Computed values

With GGA-PBEsol, we obtain for a (010) film of YAlO3 (about 11 Å thick (on the ordered crystal's own axes), with S for the outermost O) a mean nearest-neighbor separation of 1.989 angstrom, a thickness excluding van der Waals radii of 11.53 angstrom and a distance from a substituent to the closest unsubstituted atom of the slab of 2.227 angstrom. Calculations on a 2D sheet of AsSe2 with HSE06 yield a computed largest gap near E_F of 1.491 eV and a computed E_gap (HOMO-LUMO) of 1.491 eV. Calculations on a neutral N vacancy (VN) in lanthanum nitride (LaN2) (space group I4/mmm) (24 atoms/cell) with HSE06 yield a density of states within about 0.4 eV of the Fermi energy of 0.400 states/eV per atom. With r²SCAN, we obtain for NiAl6 (space group R-3) a density of states within about 0.4 eV of the Fermi energy of 0.374 states/eV per atom.